{"compound": "γ-elemental boron", "system": "H in an interstitial position", "method": "r²SCAN with HSE06 band edges", "transition level ε(1+/0) measured from the VBM [eV]": 2.17, "transition level ε(1+/0) measured down from the CBM [eV]": 0.04, "transition level ε(0/1−) measured from the VBM [eV]": 2.18, "transition level ε(0/1−) measured down from the CBM [eV]": 0.03}
{"compound": "CaTiTeO6", "space_group": "P312", "system": "Cr on Ti's site", "method": "HSE06", "transition level ε(1+/0) measured from the VBM [eV]": 0.97, "transition level ε(1+/0) measured down from the CBM [eV]": 3.32, "transition level ε(0/1−) measured from the VBM [eV]": 2.37, "transition level ε(0/1−) measured down from the CBM [eV]": 1.92}
{"compound": "calcium difluoride", "space_group": "Fm3̄m, cubic", "system": "complex of a La-on-Ca substitution and a native F interstitial", "method": "PBE0", "remark": "the host may rearrange around La_Ca–F_i(-1); the host may rearrange around La_Ca–F_i(-2)", "transition level ε(1−/2−) measured from the VBM [eV]": 9.78}
{"compound": "K2NiF4-type C2S", "space_group": "I4/mmm, tetragonal", "system": "N-on-O substitution, on the 4c site with fractional coordinates (0, 0.5, 0)", "method": "r²SCAN with HSE06 band edges", "transition level ε(1+/0) measured from the VBM [eV]": 1.17, "transition level ε(1+/0) measured down from the CBM [eV]": 4.95, "transition level ε(0/1−) measured from the VBM [eV]": 2.29, "transition level ε(0/1−) measured down from the CBM [eV]": 3.84}
{"compound": "KSi₂P₃", "space_group": "C2/c, monoclinic", "system": "C-on-P substitution, 8f site at (0.15, 0.32, 0.82)", "method": "r²SCAN with HSE06 band edges", "remark": "further charges may be stable", "transition level ε(0/1−) measured from the VBM [eV]": 0.79, "transition level ε(0/1−) measured down from the CBM [eV]": 0.89}
{"compound": "příbramite (copper antimony diselenide)", "system": "antisite Se on the Sb sublattice", "method": "HSE06", "remark": "further charges may be stable", "transition level ε(1+/1−) measured from the VBM [eV]": 0.34, "transition level ε(1+/1−) measured down from the CBM [eV]": 0.87}
{"compound": "BaTeS₃", "space_group": "Pnma, orthorhombic", "system": "antisite Ba on the Te sublattice", "method": "r²SCAN+rVV10 with HSE06 band edges", "remark": "further charges may be stable", "transition level ε(4+/2+) measured from the VBM [eV]": 0.20, "transition level ε(4+/2+) measured down from the CBM [eV]": 2.48, "transition level ε(2+/0) measured from the VBM [eV]": 1.07, "transition level ε(2+/0) measured down from the CBM [eV]": 1.61, "transition level ε(0/2−) measured from the VBM [eV]": 1.40, "transition level ε(0/2−) measured down from the CBM [eV]": 1.28}
{"compound": "wurtzite GaN", "space_group": "P63mc", "system": "Ca on Ga's site next to a vacancy of Ga", "method": "HSE06", "remark": "the host may rearrange around Ca_Ga–v_Ga(-1); Ca_Ga–v_Ga can rearrange into a lower defect", "transition level ε(1−/3−) measured from the VBM [eV]": 2.23, "transition level ε(1−/3−) measured down from the CBM [eV]": 0.96}